Computed values

r2SCAN gives an O atom (bonded to 1 In and 2 Zn; 3.81 Å from the defect) at two interstitial H from a split H2 (charge 0; as one H on metal and a hydroxyl; the metals nearest to either H are Zn at 1.6 Å, Zn at 2.3 Å, Zn at 2.4 Å, Zn at 2.4 Å and Zn at 2.6 Å) in amorphous In-Zn mixed oxide with a molar In-to-Zn ratio of 1:3 (remark: not checked against measurements; a learned potential made the glass; with the core hole its sign may differ) an initial-state ΔBE(O 1s) vs. the O mean in the defect-free film of -0.19 eV and a ΔE_B(O 1s, initial state) with respect to the same site in the defect-free cell of 0.09 eV.
r²SCAN+rVV10 predicts that the reaction Si-N + CH3OH → Si-OCH3 + H-N of one molecule with one Si-N bond in H-containing amorphous SiBCN (8 at.% H, simulated as Si28B24N54C8H10) (at one 1.84 Å bond picked for a low transition state and for a low product, with the attacked Si bonded to 4 N, and the leaving N to 3 Si at angles of 108° and 129° to the bond, with the molecule beside it, before it reacts) (remark: the glass is a bond-switching model) has an interatomic distance from the attacked Si center to the leaving-group N of 1.88 angstrom, a Si(attacked)–O(molecule) distance of 1.98 angstrom, an interatomic distance between the reacting molecule's O and the migrating H of 0.97 angstrom and a distance between the leaving N and the transferred H of 2.57 angstrom.